- SnS-type GeSe monolayer, at +4% strain along the zigzag axis with the other axis held, uniform polarization reversal at fixed lattice: r²SCAN (remark: not checked against measurements) switching barrier 451.59 meV per 4-atom cell
- titanium nitride (TiN) (Fm-3m), [011] step on the (100) surface, unreconstructed, one layer high, from the vicinal (9 -1 1) surface with terraces 13.4 Å wide, lowest-energy edge termination in PBEsol at midway chemical potentials, whose least coordinated atom is N with 3 neighbours, with 0.5 more N atoms per period than the crystal and its terraces would have: RPBE on rescaled PBEsol geometries (remark: the same calculation in r2SCAN+rVV10 missed its lab check) step formation energy per period (chemical potentials midway between the pure elements' limits) 827 meV, step formation energy per length (chemical potentials midway between the pure elements' limits) 273.3 meV/Å, step formation energy per period (Ti-rich, at pure Ti's chemical potential) 1595 meV, step formation energy per period (N-rich, at pure N's chemical potential) 60 meV
- perovskite cell of 8 SrTiO3 units with 4 of its strontium atoms replaced by calcium, one quasi-random cell, (001) film at +3% biaxial strain, space group Pm: HSE06 on r²SCAN+rVV10 geometries (remark: not checked against measurements; for one orientation of the dopants) calculated band gap 4.02 eV
- the reaction AlH2(EtCp)* → AlH2* + (EtCp)* on Al/Ni-terminated NiAl(110): harmonic transition-state theory on optB88-vdW//rev-vdW-DF2 (remark: the same calculation in rev-vdW-DF2 missed its lab check on barriers; the saddle has no imaginary mode on a rigid slab; the barrier may be far too high, as the path may not begin at the reactant's lowest pose; DFT didn't follow the whole path; the saddle is mainly another motion than the bond's breaking) log10 of the forward rate constant in s⁻¹ (200 °C) 4.6, log10 of the forward rate constant in s⁻¹ (300 °C) 5.8, log10 of the forward rate constant in s⁻¹ (400 °C) 6.7, log10 of the backward rate constant in s⁻¹ (300 °C, per site at unit coverages) 10.5, log10 of the reaction probability per collision from the gas (300 °C) 0.0
- gaseous Zr(NMe2)3, name: tris(dimethylamido)zirconium: r²SCAN-D4//ωB97X-D3(BJ) (remark: not checked against measurements) vertical ionization energy 5.24 eV, adiabatic ionization energy 5.15 eV
- strontium-doped Hf0.5Zr0.5O2, monoclinic P21/c polymorph, 3.12% cation-site substitution, 1.56% of O sites vacant as compensation, clamped to the polar phase's (001) plane at -3% biaxial strain, in its own lowest orientation, one quasi-random Zr16Hf15SrO63 cell: r²SCAN+rVV10 (remark: not checked against measurements) calculated band gap (counting any defect levels) 4.26 eV
- SrPb3 (Pm-3m), r2SCAN structure: PBEsol + Boltzmann transport with a constant mean free path (remark: the same calculation in r2SCAN missed its lab check; the lattice has imaginary phonons at 295 K in one or more functionals) ordinary weak-field Hall coefficient at 295 K (negative if electron-like) -24.1 ×10⁻¹⁰ m³/C
- gas-phase DEA reaction SiHBrI2 + e⁻ → SiHBrI + I⁻: r²SCAN-D4//ωB97X-D3(BJ) (remark: not checked against measurements) thermochemical threshold energy at 0 K -0.11 eV
- a single Cu adatom on Ru(0001) with a quarter monolayer of S: PBEsol (remark: the same calculation in r2SCAN+rVV10 missed its lab check on metal adatoms; the added element's arrangement is assumed) adsorption energy from the free atom (negative if bound) -3.364 eV
- fluorinated α-Al2O3 (0001) surface with an F coverage of 15.3 nm⁻², ligand transfer F* + Zn(CH3)2 → CH3* + ZnF(CH3), which hands CH3 to a top Al atom (originally bonded to 3 O and 3 F), 1.37 nm² cell: r²SCAN+rVV10 (remark: not checked against measurements; a surface atom is also pulled from its site; the product has a lower form) reaction energy (from the separated reactants to the separated products) 3.19 eV, desorption energy of the gaseous product 2.05 eV
- Mo_3/(2×1)-O/W(110) (θ_O = 0.5 ML, O at 3-fold hollow sites), lowest form found, including any reaction with the surface: r²SCAN+rVV10 (remark: it reacts with the surface, and a lower structure may well be missing) shortest Mo-Mo distance within the cluster 2.85 Å, shortest distance to a surface O atom 1.82 Å, net Bader charge on the cluster 2.15 e, net Hirshfeld spin moment on the cluster 0.0 μB, adhesion energy against the free cluster frozen in this shape (positive if bound) 13.02 eV
- amorphous Ga-Zn oxide (Ga:Zn = 1:5), O atom (bonded to 1 Ga and 3 Zn; 2.52 Å from the defect) at interstitial H (charge -1; as a hydroxyl; nearest metals Zn at 2.4 Å, Zn at 2.4 Å, Zn at 2.4 Å, Ga at 2.9 Å and Zn at 2.9 Å): r²SCAN (remark: not checked against measurements; a learned potential made the glass; metals trap two of the electrons, and in HSE06 such forms are almost never as stable as charge +1; without the cell's charged background, about 0.2 eV higher per unit of positive charge; with the core hole its sign may differ) initial-state O 1s binding-energy shift (relative to its element's mean in the defect-free film) 0.16 eV, initial-state O 1s binding-energy shift (relative to the same atom without the defect) 0.12 eV
- the aqueous cleavage of the Si-Si bond of Si(OH)3-SiH3 (a cluster model of silicon) by water (helped by NH3), 3 further explicit waters, etchant at 1 mol/L, associative path: ωB97M-V/C-PCM//B3LYP-D4 (remark: this method missed its lab check) Gibbs energy of the product complex relative to the separated reactants (25 °C) -88.1 kJ/mol
- a-SiO2 with an OH site density of 4.1 sites/nm², reaction O-H* + Hf(MeCp)2Me2 → O-Hf(MeCp)2Me* + CH4 (Hf(MeCp)2Me2 = dimethylbis(methylcyclopentadienyl)hafnium) at a full inhibitor layer of acetic acid (bound by AcOH + OH* → C2H3O2* + H2O; 3.4 per nm²), less one molecule per cell,, 1.45 nm² cell: r²SCAN+rVV10 (remark: an unconfirmed saddle; one patch of a glass that a learned potential made; the slab has a lower form) reacting H-C distance at the transition state 1.56 Å, reacting Hf-O distance at the transition state 2.47 Å, reacting O-H distance at the transition state 1.07 Å, reacting Hf-C distance at the transition state 2.47 Å
- Zn3Ni2Si (Fd-3m), r2SCAN structure: LAK + Boltzmann transport with a constant mean free path (remark: the same calculation in r2SCAN missed its lab check) ordinary weak-field Hall coefficient at 295 K (negative if electron-like) 2.20 ×10⁻¹⁰ m³/C
- yttrium-doped ZrO2, monoclinic P21/c polymorph, 6.25% cation-site substitution, 1.56% of O sites vacant as compensation, clamped to the polar phase's (001) plane at -2% biaxial strain, in its own lowest orientation, one quasi-random Zr30Y2O63 cell: r²SCAN (remark: not checked against measurements) energy relative to the polar Pca21 film -26.0 meV per formula unit
- 3C-SiC (F-43m), Cu migration by the interstitial mechanism, path: the lowest for long-range travel, charge +1: r²SCAN (remark: not checked against measurements) lowest principal value of the saddle's elastic dipole less the ground state's orientation average (positive if it expands the crystal) -4.3 eV, middle principal value of the saddle's elastic dipole less the ground state's orientation average (positive if it expands the crystal) 6.2 eV, highest principal value of the saddle's elastic dipole less the ground state's orientation average (positive if it expands the crystal) 6.2 eV
- Ag5RbSe3 (P4/nbm), r2SCAN structure: r²SCAN with spin–orbit coupling + Boltzmann transport with a constant mean free path (remark: not checked against measurements; its Fermi surface is small, so slight doping could change this greatly) transverse orbital magnetoresistance Δρ/ρ (averaged over three axes, with field times mean free path at 100 T nm) 3.0 %, transverse orbital magnetoresistance Δρ/ρ (averaged over three axes, with field times mean free path at 1000 T nm) 120 %, longitudinal orbital magnetoresistance Δρ/ρ (averaged over three axes, with field times mean free path at 100 T nm) 0.78 %, longitudinal orbital magnetoresistance Δρ/ρ (averaged over three axes, with field times mean free path at 1000 T nm) 12 %
- β-Si3N4 (P63/m), Ti on Si's site next to interstitial H, charge -2, Cs symmetry, local vibrational mode: the 2nd highest of 7: r²SCAN share of the mode's kinetic energy (on the defect's H) 0.92, share of the mode's kinetic energy (on an N 2.14 Å from the defect's H, the higher in share of 2 such) 0.03, share of the mode's kinetic energy (on an N 2.14 Å from the defect's H, the lower in share of 2 such) 0.03, angle of the motion from the c axis (for the defect's H) 1 degrees
- bare Si(100), with buckled dimers (p(2×2)), intact adsorbed acetylacetone (enol), coverage 0.85 per nm²: r²SCAN on r²SCAN+rVV10 geometries (remark: at best metastable, as a reacted form is lower) shift of the vacuum level by the adsorbate (relative to the adsorbate-free surface) -0.45 eV
- reaction Al(acac)(CH3)2* → Al(acac)(CH3)* + CH3* on Rh(111), acac: acetylacetonate: r²SCAN+rVV10//rev-vdW-DF2 (remark: this method puts whole depositions too far uphill; a bond is so stretched that an adsorbate may be little more than its pieces; the slab's lower magnetic state isn't used) reaction energy (each species adsorbed separately) -0.44 eV
- Zn-doped wurtzite BeO with Zn on 8.33% of cation sites, stress-free, one quasi-random Be44Zn4O48 cell: LDA (remark: not checked against measurements) lattice constant a 2.712 Å, lattice constant c 4.400 Å
- amorphous In-Ga-Zn oxide (In:Ga:Zn = 1:2:1), O atom (bonded to 1 In and 2 Ga; to 1 In, 2 Ga and 1 Zn without the defect; 2.88 Å from the defect) at an O vacancy (charge +2; the missing O was bonded to 1 In, 2 Ga and 1 Zn; nearest metals Ga at 2.4 Å, Zn at 2.5 Å, In at 2.5 Å, Ga at 2.8 Å and Ga at 3.6 Å): HSE06 on r²SCAN geometries (remark: such values missed their lab check; a learned potential made the glass) quadrupole coupling C_Q of ¹⁷O 4.71 MHz
- the gas-phase dissociation SiFCl2⁺ → SiCl2⁺ + F: ωB97M-V//ωB97X-D3(BJ) (remark: not checked against measurements) dissociation energy at 0 K 6.05 eV